Computed values

The (11-20) surface of beta-USi2 (space group P6/mmm) (4.0 Å film) was studied in DFT-PBEsol, where its work function φ equals 3.98 eV. As measured, USi2 (phase not stated) has a work function of 3 eV (thermionic emission).

The (11-20) surface of hexagonal Sc2GeN (space group P63/mmc, no. 194) (8.0 Å thin film) was studied in DFT-PBEsol, where its work function φ equals 2.92 eV.

Within DFT-PBEsol, the (100) surface of orthorhombic AgCu2Al (space group Pmmn, no. 59) (4.3 Å thin film) is found to have a work function φ of 4.56 eV.

Within DFT-PBEsol, the (100) surface of tetragonal Rh4InSn6 (space group I-42m, no. 121) (10.3 Å thin film) is found to have a work function φ of 4.47 eV.